rVV10 predicts that Sn$_2$TiS$_2$Se$_4$ (P$\bar{3}$m1) has a single-crystal elastic constant C44 of 7.21 GPa and a ν$_H$ of 0.288.
PET-MAD-S 1.6 (machine-learned potential) predicts that Ga$_5$PAs$_2$Sb$_2$ (R3m) has a single-crystal elastic constant C44 of 33.55 GPa, a ν$_H$ of 0.243, an estimated Vickers hardness (empirical correlation) of 5.563 GPa, a polycrystalline longitudinal sound velocity of 4.566 km/s, an isotropic aggregate V$_S$ of 2.661 km/s and a Debye temperature Θ$_D$ from the average sound velocity of 301.9 K.
MACE-MPA-0 (machine-learned potential) gives Tl2O6BrCl (R3m) (remark: doubtful: it relaxed to a cell whose proportions differ from the given one's by over 8%) a single-crystal elastic constant C44 of 6.25 GPa, a maximum phonon frequency at Γ (simulation cell) of 876.2 cm-1, a ν$_H$ of 0.322, a polycrystalline longitudinal sound velocity of 2.304 km/s, an isotropic aggregate V$_S$ of 1.181 km/s and a Debye temperature Θ$_D$ from the average sound velocity of 145.0 K.
GGA-PBEsol gives MgCd$_2$ZnO$_4$ (magnesium cadmium zinc oxide) (R3m) a single-crystal elastic constant C44 of 15.09 GPa, a ν$_H$ of 0.405, a polycrystalline longitudinal sound velocity of 5.026 km/s, an isotropic aggregate V$_S$ of 2.013 km/s and a Debye temperature Θ$_D$ from the average sound velocity of 282.6 K.
PET-OMat-S (machine-learned potential) predicts that the Sc-Ta-Zn compound ScTa$_2$Zn$_6$ (P6/mmm) has a single-crystal elastic constant C44 of 67.68 GPa, a ν$_H$ of 0.251, a polycrystalline longitudinal sound velocity of 4.801 km/s, an isotropic aggregate V$_S$ of 2.769 km/s and a Debye temperature Θ$_D$ from the average sound velocity of 363.5 K.
PET-OMat-S (machine-learned potential) gives Pb$_2$CdS$_3$ (lead cadmium sulfide) (P$\bar{3}$m1) a single-crystal elastic constant C44 of 25.21 GPa, a ν$_H$ of 0.340, a polycrystalline longitudinal sound velocity of 3.495 km/s, an isotropic aggregate V$_S$ of 1.720 km/s and a Debye temperature Θ$_D$ from the average sound velocity of 197.0 K.
SevenNet-0 (machine-learned potential) gives Zr4TiNbN6 (P3m1) a single-crystal elastic constant C44 of 127.8 GPa, a ν$_H$ of 0.344, a polycrystalline longitudinal sound velocity of 7.407 km/s, an isotropic aggregate V$_S$ of 3.610 km/s and a Debye temperature Θ$_D$ from the average sound velocity of 532.6 K.
PET-OMat-S (machine-learned potential) gives La3AuGa2 (P4/mmm) a single-crystal elastic constant C44 of 27.23 GPa, a ν$_H$ of 0.321, a polycrystalline longitudinal sound velocity of 3.277 km/s, an isotropic aggregate V$_S$ of 1.683 km/s and a Debye temperature Θ$_D$ from the average sound velocity of 187.2 K.
PET-MAD-S 1.6 (machine-learned potential) predicts that Y$_3$Sc$_3$AuSi$_2$ (yttrium scandium gold silicide) (P$\bar{6}$2m) has a single-crystal elastic constant C44 of 53.91 GPa, a ν$_H$ of 0.306, a polycrystalline longitudinal sound velocity of 4.893 km/s, an isotropic aggregate V$_S$ of 2.586 km/s and a Debye temperature Θ$_D$ from the average sound velocity of 302.1 K.
PET-OMAD-S (machine-learned potential) gives BaZnBiBr (barium zinc bismuth bromide) (R$\bar{3}$m) a single-crystal elastic constant C44 of 11.47 GPa, a ν$_H$ of 0.329, a polycrystalline longitudinal sound velocity of 2.532 km/s, an isotropic aggregate V$_S$ of 1.278 km/s and a Debye temperature Θ$_D$ from the average sound velocity of 132.9 K.
rVV10 gives HfWS2Te2 (P-6m2) a single-crystal elastic constant C44 of 9.54 GPa and a ν$_H$ of 0.276.
PET-OMat-S (machine-learned potential) predicts that the Pt-Al compound PtAl$_5$ (P$\bar{3}$m1) has a single-crystal elastic constant C44 of 29.10 GPa, a ν$_H$ of 0.397, a polycrystalline longitudinal sound velocity of 4.572 km/s, an isotropic aggregate V$_S$ of 1.890 km/s and a Debye temperature Θ$_D$ from the average sound velocity of 252.0 K.
MACE-MPA-0 (machine-learned potential) gives LaBiFeAlO$_6$ (R3) (remark: not the ground state) a single-crystal elastic constant C44 of 60.79 GPa, a ν$_H$ of 0.293, a polycrystalline longitudinal sound velocity of 5.553 km/s, an isotropic aggregate V$_S$ of 3.003 km/s and a Debye temperature Θ$_D$ from the average sound velocity of 435.7 K.
HSE gives CoRh2In (Fm-3m) a single-crystal elastic constant C44 of 103.1 GPa, a maximum spin magnetic moment on a single atom of 2.454 μ_B, a ν$_H$ of 0.298, a polycrystalline longitudinal sound velocity of 5.161 km/s, an isotropic aggregate V$_S$ of 2.766 km/s and a Debye temperature Θ$_D$ from the average sound velocity of 373.5 K.
PET-OMat-S+D3(BJ) (machine-learned potential) predicts that CdHg3Zn4Te8 (P3m1) has a single-crystal elastic constant C44 of 13.98 GPa, a ν$_H$ of 0.339, a polycrystalline longitudinal sound velocity of 3.123 km/s, an isotropic aggregate V$_S$ of 1.541 km/s and a Debye temperature Θ$_D$ from the average sound velocity of 163.1 K.
GGA-PBEsol predicts that the Ta-Nb-Mo-Ni compound TaNbMoNi (F$\bar{4}$3m) has a single-crystal elastic constant C44 of 86.58 GPa, a Drude ħω_p (rms average over x, y and z) of 5.588 eV, a direction-averaged ρλ of 6.400 10⁻¹⁶ Ω m², a ν$_H$ of 0.364, a polycrystalline longitudinal sound velocity of 5.189 km/s and an isotropic aggregate V$_S$ of 2.402 km/s.